We ran HSE06@PBE on a sheet of SnSSe [Cm] (1 layer) (remark: doubtful) and found that its conduction band minimum below the vacuum level is 4.91 eV. When the (11-20) surface plane of GaAl₂Sb₃ [No. 156] (slab thickness = 8.8 Å) is calculated with HSE06@PBE, the conduction band minimum below the vacuum level is 3.78 eV. We ran LDA on the (001) surface plane of CdCl₂ [No. 58] (slab thickness = 7.8 Å) and found that its conduction band minimum below the vacuum level is 5.26 eV. In experiments on GaSe (phase not stated), the electron affinity is 3.35 eV. When a nanosheet of GaSe [No. 187] (2-layer stack) is calculated with PBE+D3, the conduction band minimum below the vacuum level is 4.04 eV.